rev-vdW-DF2 gives an ordered monolayer of the sulfonic acid C4H10O3S (R-SO3H → RSO3* + H*, R = butyl, H* on a surface anion) on pristine (0001) surface of hexagonal La2O3 (2.99 molecules per nm², 2 per cell) (remark: this kind of calculation missed its lab check; such tilts were far too large; includes a rearrangement of the surface) an average inclination of the tails to the substrate normal of 78.5 deg.